Computed values

4H-silicon carbide (P63mc), scandium-for-silicon substitution complexed with a carbon-on-silicon antisite defect (Sc_Si–C_Si), 4H polytype, charge 0, spin 1/2, on the hexagonal site of Si and the quasi-cubic site of Si, about Cs symmetry, nucleus: Si with 4 C at 1.84 to 1.88 Å, 1.86 Å from the atom with the most spin, mean of 2 alike; PBEsol on HSE06 geometries (remark: the isotropic part lacks core polarization); Fermi-contact hyperfine coupling a for silicon-29: 20.9 MHz; silicon-29 dipolar hyperfine coupling constant (A∥ − A_iso)/2: 0.21 MHz
diamond cubic silicon (Fd-3m), silver substitutional (Ag_Si), charge +1, spin 1, about Cs symmetry, nucleus: Si with 3 Si at 2.33 to 2.36 Å and 1 Ag at 2.47 Å, 4.12 Å from the atom with the most spin, mean of 2 alike; PBEsol on HSE06 geometries (remark: the ground state is unsure; the isotropic part lacks core polarization); Fermi-contact hyperfine coupling a for silicon-29: -32.5 MHz; silicon-29 dipolar hyperfine coupling constant (A∥ − A_iso)/2: -12.3 MHz